{"compound": "glassy 83SiO2·11.1Na2O·5.8Al2O3", "method": "r²SCAN+rVV10", "remark": "a learned potential made the glass; the cells have voids; this method failed its lab check; its conductivities tend to be low", "Allen-Feldman thermal conductivity (100 K) [W/(m K)]": 0.418, "Allen-Feldman thermal conductivity (150 K) [W/(m K)]": 0.576, "Allen-Feldman thermal conductivity (200 K) [W/(m K)]": 0.685, "Allen-Feldman thermal conductivity (250 K) [W/(m K)]": 0.764, "Allen-Feldman thermal conductivity (400 K) [W/(m K)]": 0.905, "Allen-Feldman thermal conductivity (500 K) [W/(m K)]": 0.956}
{"compound": "glassy Si0.66Ca0.34O0.526N0.756", "method": "r²SCAN+rVV10", "remark": "a learned potential made the glass; this method failed its lab check; its conductivities tend to be low", "Allen-Feldman thermal conductivity (600 K) [W/(m K)]": 1.16}